{"compound": "wurtzite AlN", "space_group": "P6₃mc, No. 186", "system": "C-Ca pair (C_N–Ca_Al), charge +1, spin 1/2, about Cs symmetry, nucleus: N with 3 Al at 1.90 to 1.94 Å and 1 Ca at 2.23 Å, with the most spin", "method": "HSE06", "remark": "this charge is never the stable one", "isotropic ¹⁴N hyperfine coupling a [MHz]": 22.4, "axial ¹⁴N hyperfine coupling b (A∥ = a + 2b) [MHz]": 35.1, "quadrupole coupling eQVzz/h of ¹⁴N [MHz]": 5.11, "field-gradient asymmetry η": 0.00, "net spin on the atom (in its Voronoi cell) [electrons]": 0.742, "net s spin on the atom (in its PAW sphere) [electrons]": 0.017}